Computed values

We ran PBEsol on barium antimonide (BaSb3) in P21/c, No. 14 (remark: doubtful: the gap is so narrow that the bands may be inverted) and found that its electron effective mass m* is 0.31 mₑ. When lead niobium oxide (Pb2Nb2O7) in C2/m, No. 12 is calculated with PBEsol, the volume per atom is 17.9 Å³ per atom. When barium hafnium selenide (Ba3Hf2Se7) in I4/mmm, No. 139 is calculated with PET-OMat-S (machine-learned potential), the volume per atom is 30.5 Å³ per atom. We ran rSCAN on Cr3Si-type GeV3 (+1.5% strain applied along the [110] axis) and found that its D(E) averaged from about 0.2 eV below to about 0.2 eV above EF is 1.380 states/eV per atom, its ΔE vs. the undeformed cell is 0.454 meV per atom and its uniaxial stress σ (positive in tension) is 1.640 GPa. When AsCdP in C2, No. 5 is calculated with PET-MAD-S 1.6 (machine-learned potential) (remark: doubtful: it relaxed to a cell whose proportions differ from the given one's by over 8%), the Hill shear modulus is 11.95 GPa, the Young's modulus E in the Hill approximation is 32.21 GPa, the Poisson's ratio (Voigt–Reuss–Hill average) is 0.348, the isotropic aggregate VP is 3.035 km/s, the vt (polycrystal) is 1.467 km/s and the Debye temperature from elastic constants is 175.8 K. When Sr2ZrNbO6 in C2/m is calculated with PBEsol, the formation enthalpy is -3.13 eV per atom. When CTe2 in P42/mnm, No. 136 (at 0.5 gigapascals) is calculated with AK13, the calculated min. direct gap is 1.776 eV. We ran r2SCAN on Pt2Cu2Mn in R-3m (on the lattice of Pt2Cu2Al) and found that its D(E) averaged from about 0.2 eV below to about 0.2 eV above EF is 0.562 states/eV per atom, its spin polarization near the Fermi level is -25.42 %, its Hill shear modulus is 70.81 GPa, its Young's modulus E in the Hill approximation is 188.6 GPa, its elastic constant C11 is 310.0 GPa and its elastic constant C12 is 136.0 GPa.